| Compound | Space group | System | Method | Result |
|---|---|---|---|---|
| AuLa2LiO2Te2 | P-4m2 | biaxially strained by -0.75% in the (001) plane | MACE-MPA-0 (machine-learned potential) | energy relative to the unstrained cell 0.816 meV/atom; mean in-plane stress, positive in tension -0.806 GPa |
| RbLiCd3O4 | Cm | -0.5% uniaxial strain along [010] | MACE-MPA-0 (machine-learned potential) | energy relative to the unstrained cell 0.087 meV/atom; uniaxial stress, positive in tension -0.337 GPa |
| Be2SeTe | I-42d | +2.25% biaxial strain in the (100) plane, other dimensions held | DFT-PBEsol | energy relative to the unstrained cell 9.329 meV/atom; mean in-plane stress, positive in tension 3.281 GPa |
| VTl3Se4 | I-43m | +4.5% biaxial strain in (111), no Poisson relaxation | DFT-PBEsol | energy relative to the unstrained cell 17.66 meV/atom; mean in-plane stress, positive in tension 2.000 GPa |
| ordered In1.5Al0.5O3 | P-6m2 | uniaxial strain ε = -0.8% along [11-20] | DFT-PBEsol | energy relative to the unstrained cell 0.408 meV/atom; uniaxial stress, positive in tension -1.203 GPa |
| zinc-blende aluminium phosphide | - | uniaxial strain ε = +2% along [110] | DFT-PBEsol | energy relative to the unstrained cell 3.036 meV/atom; uniaxial stress, positive in tension 2.355 GPa |
| orthorhombic vanadium(V) oxide | Pmmn | +3% biaxial strain in (100), no Poisson relaxation | DFT-PBEsol | energy relative to the unstrained cell 9.596 meV/atom; mean in-plane stress, positive in tension 3.730 GPa |
| Zn2HgCdS4 | R3m | ε = -4.5% along [11-20], all other strain components zero | MACE-MPA-0 (machine-learned potential) | energy relative to the unstrained cell 13.68 meV/atom; uniaxial stress, positive in tension -4.293 GPa |
| NiZn5O6 | C2/m | +1.5% [100]/[010] shear strain | rigid-ion Morse (force field) | energy relative to the unstrained cell 0.740 meV/atom; shear stress 1.740 GPa |
| SnGe6C | P3m1 | +1.5% uniaxial strain along [0001] | MACE-MPA-0 (machine-learned potential) | energy relative to the unstrained cell 1.369 meV/atom; uniaxial stress, positive in tension 1.339 GPa |
| trirutile Bi2MgO6 | - | uniaxial strain ε = +3% along [001] | PET-OMat-S+D3(BJ) (machine-learned potential) | energy relative to the unstrained cell 6.930 meV/atom; uniaxial stress, positive in tension 5.607 GPa |
| GeSi7 | Cm | -2.4% biaxial strain in the (001) plane | DFT-PBEsol | energy relative to the unstrained cell 14.01 meV/atom; mean in-plane stress, positive in tension -4.672 GPa |
| GeSi2 | Imma | -1% uniaxial strain along [010] | revTPSS | energy relative to the unstrained cell 1.005 meV/atom; uniaxial stress, positive in tension -1.516 GPa |
| Mg3ZnO4 | Pm-3m | -3% uniaxial strain along [111] | MACE-MPA-0 (machine-learned potential) | energy relative to the unstrained cell 7.863 meV/atom; uniaxial stress, positive in tension -8.447 GPa |
| hexagonal diamond silicon | P63/mmc | ε = +1% along [0001], all other strain components zero | WC | energy relative to the unstrained cell 1.296 meV/atom; uniaxial stress, positive in tension 2.032 GPa |
| NbRu2Al | Fm-3m | +1% biaxial strain in the (001) plane | DFT-HSE06 | energy relative to the unstrained cell 4.642 meV/atom; mean in-plane stress, positive in tension 5.114 GPa |